Simulation summary

PET-OMAD-S (machine-learned potential) predicts that orthorhombic Zn6SnGe in Pmm2, No. 25 has an atomic volume of 16.7 Å³/atom.